Calculated properties

Q: What does GFN1-xTB (tight binding) give for the tungsten molybdenum sulfide WMo3S8 [P-6m2] (+2% biaxial strain in the (0001) plane) (remark: doubtful: it relaxed to a cell whose proportions differ from the given one's by over 8%)?
A: The strain-induced change in total energy is 8.537 meV/atom and the mean in-plane normal stress in the tension-positive convention is 3.763 GPa.

Q: What does MACE-MPA-0 (machine-learned potential) give for indium fluoride [Pm-3m] (-1.2% biaxial strain in the (001) plane)?
A: The strain-induced change in total energy is 3.630 meV/atom and the mean in-plane normal stress in the tension-positive convention is -2.677 GPa.

Task: estimate the PET-OMat-S+D3(BJ) (machine-learned potential) result for the zinc mercury iodide ZnHgI4 [P-4m2] (+1.2% biaxial strain in the (001) plane).
Answer: strain-induced change in total energy 0.847 meV/atom and mean in-plane normal stress in the tension-positive convention 0.289 GPa

Q: What does Vashishta (force field) give for alpha-quartz silica [P3121] (-1% biaxial strain in the (0001) plane)?
A: The strain-induced change in total energy is 0.597 meV/atom and the mean in-plane normal stress in the tension-positive convention is -0.771 GPa.

Q: What does rev-vdW-DF2 give for Ge2Sb4Se3Te5 [R3m] (+2.25% biaxial strain in the (0001) plane)?
A: The strain-induced change in total energy is 6.558 meV/atom and the mean in-plane normal stress in the tension-positive convention is 1.586 GPa.

Task: estimate the PET-OMAD-S (machine-learned potential) result for Cs4HgCdTe2 [R-3m] (+2% biaxial strain in the (0001) plane, other dimensions held).
Answer: strain-induced change in total energy 3.607 meV/atom and mean in-plane normal stress in the tension-positive convention 0.671 GPa

Q: What does PET-OMAD-S (machine-learned potential) give for the lutetium scandium aluminum oxide Lu2ScAlO6 [R-3] (+2.25% shear strain between [1-100] and [0001])?
A: The strain-induced change in total energy is 0.931 meV/atom and the σ_shear is 1.174 GPa.

Task: estimate the MACE-MPA-0 (machine-learned potential) result for the cadmium gallium tin oxide Cd3Ga2SnO8 [Cm] (+1% biaxial strain in the (100) plane).
Answer: strain-induced change in total energy 1.502 meV/atom and mean in-plane normal stress in the tension-positive convention 1.767 GPa

Task: estimate the EAM (force field) result for the Cu-Co-Al compound Cu2CoAl [P-3m1] (+0.75% uniaxial strain along [0001]).
Answer: strain-induced change in total energy 0.301 meV/atom and uniaxial normal stress (compression negative) 0.997 GPa

Q: What does r²SCAN give for SnSi2CGe2 [Cm] (-1.2% biaxial strain in the (001) plane)?
A: The strain-induced change in total energy is 3.174 meV/atom and the mean in-plane normal stress in the tension-positive convention is -2.119 GPa.

Q: What does PET-OMat-S (machine-learned potential) give for Cd4SSeTe2 [Pm] (-3% biaxial strain in the (001) plane)?
A: The strain-induced change in total energy is 11.03 meV/atom and the mean in-plane normal stress in the tension-positive convention is -1.845 GPa.

Task: estimate the CHGNet 0.3.0 (machine-learned potential) result for a sheet of Nb2Se3Te (+1% biaxial strain in its plane).
Answer: strain-induced change in total energy 1.493 meV/atom and avg. in-plane σ2D (tension > 0) 0.679 N/m

Task: estimate the GGA-PBE result for TiHfPbSrO6 [I-4] (+1% biaxial strain in the (100) plane).
Answer: strain-induced change in total energy 1.931 meV/atom and mean in-plane normal stress in the tension-positive convention 2.132 GPa

Q: What does PET-OMAD-S (machine-learned potential) give for Zn2Cd3S3Se2 [R3m] (-1.5% uniaxial strain along [1-100])?
A: The strain-induced change in total energy is 0.965 meV/atom and the uniaxial normal stress (compression negative) is -0.853 GPa.

Q: What does GFN1-xTB (tight binding) give for Ti4CN3 [P4/mmm] (+2% uniaxial strain along [001], other dimensions held)?
A: The strain-induced change in total energy is 5.017 meV/atom and the uniaxial normal stress (compression negative) is 7.414 GPa.

Q: What does GGA-PBEsol give for the indium gallium oxide InGaO3 [Cm] (+2.4% biaxial strain in the (001) plane)?
A: The strain-induced change in total energy is 6.901 meV/atom and the mean in-plane normal stress in the tension-positive convention is 4.080 GPa.